{"formula": "CaSnO₃", "sg": "No. 62", "xc": "r2SCAN", "remark": "without LO-TO splitting", "highest phonon wavenumber at q = 0 (without LO–TO splitting) [cm^-1]": 725}
{"formula": "MgCd₂Te₃", "sg": "No. 36", "xc": "optB86b-vdW", "cell volume per atom [Å^3/atom]": 35}
{"formula": "ordered Cs₀.₅Rb₁.₅Te", "sg": "No. 115", "xc": "WC", "CBM effective mass [m_0]": 0.31}
{"formula": "BaBiO₂I", "sg": "No. 107", "case": "[100], [001] shear strain component = +6.75%", "xc": "r2SCAN", "total (electronic + ionic) dielectric constant": 25}
{"formula": "PdSiS4", "sg": "C2/m", "xc": "TASK", "direction-averaged hole mass mh (harmonic mean) [m_0]": 0.956}
{"formula": "Ta₁₀VMo", "sg": "No. 139", "xc": "PBEsol", "cell volume per atom [Å^3/atom]": 17}
{"formula": "TaGaP", "sg": "No. 129", "xc": "PET-MAD-S 1.6 (machine-learned potential)", "formation energy per atom [eV atom⁻¹]": -0.5}
{"formula": "Sc2ZnSi2", "sg": "P4/mbm", "xc": "PBEsol", "room-temperature resistivity [micro-ohm cm]": 22}
{"formula": "HfPtSe₃Te", "sg": "No. 156", "case": "under biaxial strain of +0.75% in the (0001) plane", "xc": "r²SCAN+D3(BJ)", "lowest zone-centre optic mode frequency (negative when imaginary) [cm^-1]": 21.71}
{"formula": "PbSi₃C₃Sn", "sg": "No. 6", "case": "under biaxial strain of +1% in the (001) plane", "xc": "PBEsol", "cell volume per atom [Å^3/atom]": 16}
{"formula": "Ti₄Al₃", "sg": "No. 139", "xc": "PBEsol", "cell volume per atom [Å^3/atom]": 16}
{"formula": "K₃Au₂I", "sg": "No. 123", "xc": "HSE06", "theoretical band-gap energy [eV]": 0.5}